Computed values

compound; symmetry; method; remark; formation energy [eV atom⁻¹]
MoNiB₂; Pnma; r2SCAN-L; doubtful: it includes the strain energy of another functional's geometry; -0.3
ZrV2Te6; C2/m; r2SCAN; doubtful: it includes the strain energy of another functional's geometry; -0.6
La₄B₂O₅; C2/m; TPSS; doubtful: it includes the strain energy of another functional's geometry; -2.4
AcOCl; P4/nmm; MACE-MPA-0 (machine-learned potential); -; -3.3
Hg₄SrZn₃O₈; R3̄m; r2SCAN+D3(BJ); -; -1.1
AgCuGa₂Se₄; I4̄; SevenNet-0 (machine-learned potential); -; -0.5
CoRhPtAl₄; C2/m; HSE06; -; -0.8
fergusonite LuNbO4; C2/c; MACE-MPA-0 (machine-learned potential); -; -3.3